HSE06 hybrid DFT predicts that the Ta_Zr–Oᵢ center in monoclinic O₂Zr in P2₁/c, no. 14 (spin-1/2 center with charge 0 and roughly C1 symmetry) (remark: this charge is never the stable one) has a net spin on all the O atoms of 1.05 electrons, a net spin on all the Ta atoms of 0.00 electrons and a net spin on all the Zr atoms of -0.05 electrons.